Calculated properties

| crystal | symmetry | functional | remark | energy of mixing from LaPd4In2 and LaPd4Al2 in the I4/mmm structure [meV/atom] |
|---|---|---|---|---|
| LaPd$_{4}$AlIn | I-4m2 | rSCAN | doubtful: it includes the strain energy of another functional's geometry | 14.5 |